First-principles data

With r2SCAN+U+rVV10, we obtain for FeSb2O(CO2)F11 (P1) a shear modulus of 9 GPa and a Young's modulus of 22 GPa.

With r2SCAN+U, we obtain for rhombohedral BaCo(SO$_{4}$)$_{2}$ (R-3) a volume of 13.0 Å³/atom.

Calculations on a 413 MAX phase AlTi$_{4}$N$_{3}$(10-11) slab with DFT-PBEsol yield a surface energy of 2.23 J/m2.

With r2SCANh, we obtain for GaSiSb (P41212) a calculated least direct gap of 1.83 eV, a calculated band gap with spin-orbit coupling of 1.57 eV, a density of 4.66 g/cm³ and an energy above competing phases of 153 meV/atom.

Calculations on tetragonal TiSnO$_{3}$ (I4/m) with HSE06 with spin-orbit coupling where it matters, averaged at 300 K, over all directions yield a mean hole mass in HSE06 of 0.85 mₑ.

With DFT-r2SCAN, we obtain for Be3Al2Si6O18 (P6/mcc) (temperature: 300) a lattice thermal conductivity in its best direction at 300 K by the Boltzmann equation in r2SCAN of 20.05 W/(m K), a mean lattice thermal conductivity with one isotope of each element at 300 K by the Boltzmann equation in r2SCAN of 16.64 W/(m K), a share of the heat-carrying phonons' scattering that is by four-phonon collisions at 300 K by the Boltzmann equation in r2SCAN of 5.7 %, a free path beyond which half of the heat is carried at 300 K by the Boltzmann equation in r2SCAN of 146.3 nm, a lattice thermal conductivity along a at 300 K by the Boltzmann equation in r2SCAN of 14.68 W/(m K) and a lattice thermal conductivity along b at 300 K by the Boltzmann equation in r2SCAN of 14.68 W/(m K). In the lab, it shows a thermal conductivity of 4.31 W/(m K) (beryl, single crystal, in the basal plane, 318.6 K, aquamarine variety).

Calculations on monoclinic Ti$_{3}$O$_{4}$ (C2/m) with r2SCAN+U yield a net moment of 0.00 μB/atom.

With r2SCAN+rVV10, we obtain for tetragonal CuNOF$_{4}$ (I4cm) an energy of formation of -1.15 eV/atom.